DFT results

According to SevenNet-l3i5 (machine-learned potential), K3NaAg2Te3 (Amm2) (remark: doubtful: the cell and its end members may not have kept one structure) has a mixing enthalpy with respect to P-62m KNaTe and P-62m KAgTe of 6.179 meV/atom.
At the LDA level, K3Na2AgTe3 (Amm2) (remark: doubtful: it includes the strain energy of another functional's geometry) shows a mixing enthalpy with respect to P-62m KNaTe and P-62m KAgTe of 5.138 meV/atom.